Calculated properties

| crystal | space group | method | result |
|---|---|---|---|
| Ta4Ir5Al | Pmmm | r2SCAN meta-GGA | rigidity modulus 111 GPa; Young's modulus of elasticity 294 GPa; lateral contraction ratio ν 0.33; D_calc 18.3 g/cm3; bulk modulus (K) 285 GPa; Ranganathan–Ostoja-Starzewski anisotropy index 0.50 |
| Sc12MgIn3 | P4/mmm | r2SCAN meta-GGA | (ρλ)_max (worst transport axis) 32.1 ×10⁻¹⁶ Ω m²; spin polarization of the current 28 % |
| Zr3Ni2RuGa3 | P-62m | r2SCAN meta-GGA | real part ε_1 of the complex permittivity for 633 nm light 14; imaginary part of the dielectric constant at a wavelength of 633 nm 19 |
| SrCu2S2 | Fddd | HSE06 hybrid DFT | computed direct band gap 1.93 eV; computed band gap with SOC 1.92 eV |
| La2CuTe4 | P21/m | r2SCAN+rVV10 | minimum copper–tellurium bond distance d_min 2.54 Å; minimum lanthanum–tellurium bond distance d_min 3.20 Å |
| AlCrV2O6 | R3 | r2SCAN+U | m_h* (ab plane) 7.2 m_0; effective hole mass along the crystallographic c axis 5.0 m_0 |
| Li2TiSiO5 | P4/nmm | r2SCAN shifted to the HSE06 gap | direct absorption onset at α = 1 μm⁻¹ 5.76 eV; computed absorption onset energy minus bandgap 0.51 eV; direct absorption onset at α = 10 μm⁻¹ 6.08 eV; optical absorption coefficient for vertical transitions at a wavelength of 589 nm 0.00 per μm; ideal solar cell efficiency for a 0.5 μm thick absorber with direct absorption only 0.0 % |
| Cr(PO4)F | C2/c | r2SCAN+U | second-order elastic constant C46 -12.5 GPa |
| Ca12Bi4N3Se | Im-3m | r2SCAN+rVV10 | Se 4p PDOS per atom integrated over occupied states 5.4; mean energy of the filled selenium 4p states measured from the Fermi level -5.16 eV |
| Sr2CaBi2 | P-3m1 | r2SCAN+rVV10 shifted to the HSE06 gap | n_⊥c (λ = 589 nm) 3.83; refractive index along the c axis at 589 nm 3.90 |
| MoRu3 | Pmmn | r2SCAN meta-GGA | partial DOS of Mo 4d states at E_F per eV and Mo atom 0.69; partial DOS of Ru 4d states at E_F per eV and Ru atom 0.95 |
| Sb11S18 | P1 | r2SCAN+rVV10 | bulk modulus B_0 18 GPa |
| CsBePaSe4 | P21/m | r2SCAN+rVV10 | energy above the hull (EAH) 36 meV per atom; E_coh per atom 4.60 eV/atom; D_calc 5.91 g/cm3; ΔH_f (incl. SOC) -1.415 eV/atom |
| ZnTiV(PO4)3 | Cc | r2SCAN+U | Pugh ratio (K/G) 2.80; speed of longitudinal sound waves 7.93 km s⁻¹; transverse speed of sound 3.90 km s⁻¹; Debye sound velocity v_D 4.38 km s⁻¹; Debye temp. 568 K; theoretical minimum κ_L 1.7 W/(m·K) |
| Mn2Pd3Ga | Cmmm | r2SCAN meta-GGA | net spin moment 0.0 μB/atom |
| I2Cl | C2 | r2SCAN+rVV10 | minimum iodine–chlorine bond distance d_min 2.56 Å; minimum I–I interatomic distance 2.85 Å |
| FrIn3Br8 | P-3m1 | r2SCAN+rVV10 | energy offset between the first and second valence bands 0.76 eV |
| Na2Sn3F8 | P1 | r2SCAN meta-GGA | minimum tin–fluorine bond distance d_min 2.04 Å; minimum sodium–fluorine bond distance d_min 2.21 Å |
| BeCl2·4H2O | P21/c | r2SCAN+rVV10 | mean atomic volume 11 Å3/atom |
| Rb2TlNpCl6 | P21/c | r2SCAN+U | minimum neptunium–chlorine bond distance d_min 2.75 Å; minimum thallium–chlorine bond distance d_min 3.15 Å; minimum rubidium–chlorine bond distance d_min 3.28 Å |
| Nb2Co21B6 | Fm-3m | r2SCAN meta-GGA | net magnetization 1.02 T; spin polarization P at the Fermi energy -39 % |
| K3TiO3(NH2) | P-1 | r2SCAN meta-GGA | electron m* at 17° relative to [1−10] 0.53 m_0; electron m* at 7° relative to [110] 0.57 m_0; electron effective mass in a direction tilted 16 degrees from the perpendicular to the ab plane 0.61 m_0 |
| Eu3Ir2H12 | P-3m1 | r2SCAN meta-GGA | computed direct band gap 0.24 eV; computed band gap with SOC 0.06 eV |
| TiCuP2 | P4/nmm | r2SCAN meta-GGA | (ρλ)_max (worst transport axis) 33.7 ×10⁻¹⁶ Ω m² |